Calculated properties

Task: estimate the rev-vdW-DF2//r²SCAN+rVV10 result for the reaction O-InMe(dmp)* + NH3 → O-In(NH2)(dmp)* + CH4 (co-reactant's ligand exchange; following O-H* + InMe2(dmp) → O-InMe(dmp)* + CH4; the grafted In is bonded to one O of the surface; dmp = 3-dimethylaminopropyl) on (101) face of α-cristobalite (SiO2) bearing 4.9 single silanols (≡Si–OH) per square nanometre (simulation cell of area 1.63 nm²) (remark: not checked against measurements).
Answer: adsorption energy before reaction (negative if bound) -0.66 eV and reaction energy (from the separated reactants to the separated products, at the best site found) -0.60 eV

Q: What does rev-vdW-DF2//r²SCAN+rVV10 give for the reaction Ge-H* + TiCl4 → Ge-Cl* + TiHCl3 (ligand's swap with surface hydrogen) on Ge(100) (2×1) surface with two H per dimer, one on each dimer atom (surface supercell of 1.28 nm²) (remark: not checked against measurements)?
A: The adsorption energy before reaction (negative if bound) is -0.35 eV, the reaction energy (from the separated reactants to the separated products) is 1.09 eV, the reaction energy (from the separated reactants to the adsorbed products, before desorption) is 0.61 eV and the desorption energy of the gaseous product is 0.48 eV.

Task: estimate the ωB97M-V//r²SCAN+rVV10 result for the ligand transfer F* + HBr → Br* + HF, which hands Br to a top Al atom (originally bonded to 2 O and 2 F) on fluorinated α-phase Al2O3(0001) with 10.2 F per square nanometre (cell area 1.37 nm²) (remark: not checked against measurements; the starting site has a lower form).
Answer: adsorption energy before reaction (negative if bound) -0.33 eV and reaction energy (from the separated reactants to the separated products) 0.16 eV

Task: estimate the r²SCAN+rVV10 result for the ligand transfer F* + AlCl2(CH3) → Cl* + AlFCl(CH3), which hands Cl to a top Si atom (originally bonded to 3 N and 1 F) on β-Si3N4(0001) slab whose surface carries 6.0 F atoms and 6.0 NH species per nm² (cell area 1.50 nm²) (remark: not checked against measurements).
Answer: adsorption energy before reaction (negative if bound) -0.94 eV, reaction energy (from the separated reactants to the separated products) 0.42 eV, reaction energy (from the separated reactants to the adsorbed products, before desorption) -0.60 eV and desorption energy of the gaseous product 1.02 eV